First-principles data

Within HSE06, MoNi in Pmma is found to have a lowest optical phonon at the zone centre (negative if imaginary) of 52.35 cm⁻¹.
MgSr₂Al₇ in P4̄m2 was studied in PET-OMat-S (machine-learned potential), where its bulk modulus equals 49 GPa.